1. diamond-cubic germanium, N-vacancy complex, expt. lattice, Q = -1: r²SCAN (remark: the ground state's spin is unsure) avg. Bader charge (3 Ge sites, 4.8 Å from defect center) -0.02 e, Bader atomic charge at a single Ge site (distance to defect centre: 5.2 Å) -0.02 e, avg. Bader charge (2 Ge sites, 6.0 Å from defect center) -0.01 e, Bader atomic charge at a single Ge site (distance to defect centre: 6.1 Å) -0.02 e